1. BaAu$_2$SiSe$_4$ in No. 23, neutral missing Se atom (v$_{\mathrm{Se}}$), 32-atom cell, μ$_i$ = μ$_i$(pure element): WC (remark: doubtful: it includes the strain energy of another functional's geometry) formation energy 1.48 eV